Formula & Symmetry & Functional & Remark & ΔH_mix relative to LaTlSe₂ (R3̄m) and YTlSe₂ (R3̄m) [meV per atom] \\
\hline
Tl₃YLa₂Se₆ & C2/m & r²SCAN+rVV10+SOC & doubtful: it includes the strain energy of another functional's geometry & 4.556 \\